Calculated properties

Crystal & Symmetry & Case & Theory & Adsorption energy of S by BEEF-vdW [eV] \\
\hline
AgPd$_{20}$IrGe$_{8}$Te$_{6}$ & #8 & (0 0 1)-oriented surface, slab: large & BEEF-vdW, on RPBE's structures & -1.26 \\